First-principles data

Crystal; Case; Method; Remark; Result
Ni2Al3(10-11) (Al termination) with an adlayer of N,N'-dimethylacetamidinate; 1.93 nm² cell, Me-amd: N,N'-dimethylacetamidinate; rev-vdW-DF2; -; "work function (3.6 per nm²) 1.76 eV; mean Bader charge per adsorbate (3.6 per nm²) -1.01 e"
interstitial H near the interface of amorphous HfO2 on amorphous Al2O3; 2.7 Å into the amorphous HfO2 from interface 1, bonded to 1 O at charge +1, bonded to 2 Hf at charge -1; HSE06 hybrid DFT; "one site in one model; its depth differs with its charge"; "net spin moment (charge state +1) 0.00 μB; length of the H atom's shortest bond, to O (charge state +1) 0.973 Å; intrinsic atomic orbital (IAO) charge of the H atom (charge state +1) 0.38 e"
GaN(0001) slab with a mixed top termination of 75% Ga–OH and 25% Ga–H2O; "surface O atom (bonded to Mo of the adsorbate; accepting an H bond from O; 1.6 Å above the adsorbate-free surface's top heavy atom) beside reacted MoF6 (turned into F6MoO (with O from the slab, on Ga)), θ = 0.95 nm⁻²"; PBEsol ΔSCF on r2SCAN+rVV10 geometries; "its lab check passed, but had no case like this; the slab has an unscreened polarization field; the surface is metastable, as it has a lower form; the slab's own field lowers the top's lines by roughly 0.2 eV against the substrate's; other products may be lower; less sure, as electrons probably drifted into a level that the hole pulls down"; core-level O 1s binding energy (from the vacuum level of the adsorbate-free surface, calibrated to one measured line) 536.91 eV
orthorhombic Sb2Se3; boron substitutional on selenium, 4c site, 5-fold coordinated by antimony, average site–Sb distance 3.00 Å; r2SCAN+rVV10 with HSE06 band edges; such peaks were too low in GaN; emission peak if radiative (hole capture at charge -1) 0.36 eV
clausthalite (PbSe); platinum substitutional on lead; r2SCAN+rVV10; -; "Bader charge of the Pt atom (defect charge +2) 0.29 e; Bader charge of the Pt atom (defect charge 0) 0.10 e"
substrate-free alpha-Al2O3 film (R-3c corundum) with (0001) orientation and 7 layers of cations; indices on the 4.8×4.8×13.0 Å cell, (2×2) cell, no passivation, 2 Mg_Al and 1 V_O per 78 Å² supercell, dopants at mid-slab; r2SCAN+rVV10; not checked against measurements; "mean change on doping in the bond vectors of cation layer 1 (counted from the surface, mean of both faces) 0.01 Å; mean change on doping in the bond vectors of cation layer 2 (counted from the surface, mean of both faces) 0.02 Å; mean change on doping in the bond vectors of cation layer 3 (counted from the surface, mean of both faces) 0.11 Å; mean change on doping in the bond vectors of cation layer 4 (counted from the surface, mean of both faces) 0.17 Å"
near-interface hydrogen interstitial in a-Al2O3/bixbyite-In2O3(001); 1.3 Å into the bixbyite In2O3 from interface 2, bonded to 1 O at charge +1, bonded to 1 In at charge -1, Fermi level at the VBM of bixbyite In2O3, against H2 molecules; HSE06 hybrid DFT; "one site in one model; its depth differs with its charge; not checked against measurements"; formation energy (charge -1) 4.94 eV
O vacancy near the SiO2/Al0.25Ga0.75N interface, polar faces of Al0.25Ga0.75N; 1.4 Å into a-SiO2 from interface 1, where SiO2 meets the metal-polar (0001) face of Al0.25Ga0.75N, neighbours: 1 Ga, 2 Si; TASK; "one site in one model; includes a wider rearrangement of the stack; the carrier is trapped on other atoms nearby; not converged with the cell's size; the same calculation in HSE06 missed its lab check"; "effective correlation energy U (charge +1) 0.34 eV; effective correlation energy U (charge 0) 0.61 eV"